DFT (r2SCAN) predicts that PdIr2Hf in P4/mmm, #123 has a V/N of 15 Å³ per atom.
PBE+U gives Cr3MoO8 in Immm a net spin moment of 0.7 μB per atom.
DFT (r2SCAN) gives MnK4O4I in P3m1, #156 a net spin moment of 0.0 μB per atom.
DFT (r2SCAN) gives Hf9Re4Sn in P63/mmc a crystal density of 14.40 g/cm³, a cohesive energy per atom of 6.78 eV per atom and an electronic density of states at the Fermi level N(EF) of 0.606 per eV per atom.
DFT (r2SCAN) gives NbRuK2O6 in Fm-3m, #225 a net spin moment of 0.0 μB per atom.
DD-r2SCANH with spin-orbit coupling gives AlLuO3 in R3c, #161 a DD-r2SCANH minimum direct gap minus fundamental gap of 0.00 eV.
DFT (PBE) predicts that Bi2LiCsS4 in Cmcm, #63 has a net spin moment of 0.0 μB per atom.
r2SCAN+rVV10 gives AcLiS2 in R-3m, #166 a V/N of 25 Å³ per atom.
G₀W₀@r2SCAN predicts that MgSiF6 in P312, #149 (start: r²SCAN) has a lowest direct r2SCAN+G0W0 bandgap of 13.75 eV and a smallest vertical gap minus band gap by single-shot GW on r2SCAN orbitals of 0.18 eV.
an optimally tuned hybrid (PBE-based, with a spin-orbit correction) predicts that SiAsO3F in Pnma, #62 has an offset of the lowest direct gap above the band gap, calculated with the optimally tuned hybrid of 0.08 eV.
r2SCAN+U+rVV10 predicts that VRuCl6 in C2, #5 has a theoretical minimum direct band gap of 0.58 eV.
DFT (r2SCAN) gives LuKSe2 in R-3m, #166 a crystal density of 5.54 g/cm³ and a cohesive energy per atom of 4.54 eV per atom.
r2SCAN+rVV10 gives Mg4S5O18 in P-1, #2 a crystal density of 2.95 g/cm³ and a cohesive energy per atom of 4.76 eV per atom.
DFT (r2SCAN) predicts that AlLaCaO4 in I4mm, #107 has a V/N of 12 Å³ per atom.
r2SCAN+rVV10 predicts that SiF in P-3m1 has a ΔEf of -1.8 eV per atom.
DFT (r2SCAN) gives VCs5P2Br2 in P4_2/mmc, #131 a maximum local magnetic moment of 1.34 μ_B, a magnetisation μ0M of 0.06 T, an absolute spin polarisation at the Fermi level of 100 % and an energy gain of the FM state over the most stable alternative spin configuration of 113 meV per magnetic atom.